{"formula": "amorphous InGaZnO₄ with a low mass density of 5.24 g cm⁻³", "case": "O atom (bonded to 1 In, 1 Ga and 1 Zn; 3.70 Å from the defect) at an O vacancy (charge +2; the missing O was bonded to 1 In, 1 Ga and 1 Zn; nearest metals Ga at 2.1 Å, In at 2.4 Å, Zn at 2.4 Å, Zn at 2.8 Å and In at 3.2 Å)", "xc": "r2SCAN", "remark": "such values missed their lab check; a learned potential made the glass", "¹⁷O quadrupole coupling C_Q (eQV_zz/h) [MHz]": 4.83, "EFG asymmetry parameter η": 0.66}